| Formula | Space group | Method | Remark | Energy of mixing from Ba3GeO5 and Ba3GeS5 in the P-43m structure [meV/atom] |
|---|---|---|---|---|
| Ba3GeS3O2 | No. 35 | HSE06 | doubtful: it includes the strain energy of another functional's geometry | 10.22 |